Task: estimate the r2SCAN result for LaNi2Al (Pmma).
Answer: spectral extent of optical hyperbolicity 0.00 eV and mean imaginary dielectric constant ε₂ due to interband transitions at wavelengths of 800 to 2500 nm 46

Task: estimate the r2SCAN result for Sr<sub>2</sub>Zn<sub>3</sub>In<sub>4</sub>Al (P-4m2, No. 115).
Answer: spectral extent of optical hyperbolicity 0.00 eV and mean imaginary dielectric constant ε₂ due to interband transitions at wavelengths of 800 to 2500 nm 19

Q: What does r2SCAN give for Pd7Cu2Au3 (Fmmm)?
A: The spectral extent of optical hyperbolicity is 0.00 eV and the mean imaginary dielectric constant ε₂ due to interband transitions at wavelengths of 800 to 2500 nm is 37.

Q: What does r2SCAN give for Ca<sub>3</sub>Ni<sub>2</sub>Ga<sub>9</sub> (Immm, No. 71)?
A: The spectral extent of optical hyperbolicity is 0.00 eV and the mean imaginary dielectric constant ε₂ due to interband transitions at wavelengths of 800 to 2500 nm is 43.

Task: estimate the r2SCAN result for TiNi9Zn2 (P4/mmm).
Answer: spectral extent of optical hyperbolicity 0.00 eV and mean imaginary dielectric constant ε₂ due to interband transitions at wavelengths of 800 to 2500 nm 54

Q: What does r2SCAN give for TiNi<sub>2</sub>Al<sub>3</sub> (P4/mmm, No. 123)?
A: The spectral extent of optical hyperbolicity is 0.00 eV and the mean imaginary dielectric constant ε₂ due to interband transitions at wavelengths of 800 to 2500 nm is 33.

Q: What does r2SCAN give for La<sub>2</sub>PdCuSi<sub>2</sub> (P-6m2, No. 187)?
A: The spectral extent of optical hyperbolicity is 0.00 eV and the mean imaginary dielectric constant ε₂ due to interband transitions at wavelengths of 800 to 2500 nm is 36.

Q: What does r2SCAN give for YSc<sub>5</sub>Pd<sub>6</sub> (Cmmm, No. 65)?
A: The spectral extent of optical hyperbolicity is 0.00 eV and the mean imaginary dielectric constant ε₂ due to interband transitions at wavelengths of 800 to 2500 nm is 11.